First-principles data

crystal  symmetry  method  heat of formation [eV per atom]
Cs2Na2Mg4As3P  I4mm  r²SCAN  -0.8
BaAl2Te4  I422  HSE  -1.1
Sc4Ag4Al3Ga  Imm2  MACE-MPA-0 (machine-learned potential)  -0.4
rhombohedral Mg5C  #166  optPBE-vdW  0.2